| Formula | Space group | Theory | Remark | Highest phonon wavenumber at q = 0 (without LO–TO splitting) [cm⁻¹] |
|---|---|---|---|---|
| LaTi₂CoPd | No. 107 | r2SCAN meta-GGA | without LO-TO splitting | 269 |